Computed values

r2SCAN+rVV10 run on CsS(011) with a SrO(100) overlayer finished: work of separation = 0.283 J/m2, shortest nearest-neighbour distance across the interface = 3.09 angstrom, interfacial dipole energy = 0.849 eV
r2SCAN+rVV10 run on AlSb(111)B with an YCu5(0001) overlayer, fit 2 (remark: this method failed a lab check: work of separation) finished: work of separation = 2.22 J/m2
r2SCAN+rVV10 run on GaAs(111)B with a Zn3Mo2O9(001) overlayer finished: work of separation = 0.643 J/m2, shortest nearest-neighbour distance across the interface = 1.86 angstrom, interfacial dipole energy = -0.221 eV
r2SCAN+rVV10 run on VN(100) with a BaNbO3(100) overlayer, fit 2 finished: work of separation = 1.50 J/m2, shortest nearest-neighbour distance across the interface = 2.08 angstrom, junction contact potential = -1.35 eV